DFT results

Formula & Space group & System & Functional & Result \\
\hline
Cs5BaPd9Se12 & Cm & - & r2SCAN & volumetric mass density 5.70 g/cm3; E$_{hull}$ (compound itself excluded from the hull) 45 meV atom⁻¹; atomisation energy per atom 3.58 eV per atom; Fermi-level density of states 0.29 per eV per atom \\
HfTi$_5$CN$_5$ & P3m1, #156 & no spin & r2SCAN & volumetric mass density 6.94 g/cm3; atomisation energy per atom 6.89 eV per atom; Fermi-level density of states 0.364 per eV per atom \\